Simulation summary

Calculations on platinum replacing germanium (Pt_Ge) in rutile GeO2 with r2SCAN with HSE06 band edges (remark: a further charge may be stable) yield a minimum stable charge state of 0.00 e.

Calculations on a cobalt interstitial (Co_i) in 2H-MoS2 [P63/mmc] with DD-RSH-CAM (remark: a lower state may be missing; a charge may not be stable; this method missed its lab check) yield a minimum stable charge state of -1 e.

With r2SCAN with HSE06 band edges, we obtain for K on Y's site in rhombohedral YOF [R-3m] (remark: a further charge may be stable) a minimum stable charge state of -2 e.

Calculations on rhenium replacing zinc (Re_Zn) in ordered Mg0.125Zn0.875Se [F-43m] (an ordered alloy, on the 4b site with 4 Se neighbours at a mean 2.47 Å) with HSE yield a minimum stable charge state of 0.00 e.